Computed values

[HSE06+D3(BJ)] an O vacancy with 2 La in place of 2 Hf beside it near the interface of amorphous HfO2 on monolayer WS2, 1.1 Å into the amorphous HfO2 from interface 1 (remark: one site in one model; the defect moves or rebonds away from this site; a lower structure may be missing; a nearby site is lower; a lower state of another sort isn't counted; a hybrid's energy for a metal is a doubtful reference; not checked against measurements): passivation reaction energy (negative if exothermic) exchanging atoms with double hcp La and hcp Hf (Fermi level at mid-gap of monolayer WS2) = 1.41 eV